DFT results

1. baddeleyite-type HfO₂, Hg(Hf) center, net magnetization 0 μB (q = +2), 1 μB (q = +1): r2SCAN (remark: such values missed their lab check) structural relaxation energy of the q = +2 state from the atomic positions of the q = +1 state 0.79 eV, Huang-Rhys parameter for charge state +2, from the relaxed geometry of charge state +1 28, effective phonon frequency ħΩ for charge state +2 in the +2/+1 configuration coordinate diagram 21 meV, structural relaxation energy of the q = +1 state from the atomic positions of the q = +2 state 1.01 eV, Huang-Rhys parameter for charge state +1, from the relaxed geometry of charge state +2 41, effective phonon frequency ħΩ for charge state +1 in the +2/+1 configuration coordinate diagram 19 meV